Calculated properties

At the SevenNet-0 (machine-learned potential) level, Ag3 F1 Se1 in No. 146 (remark: without LO-TO splitting) shows a top optical phonon of 199 cm-1.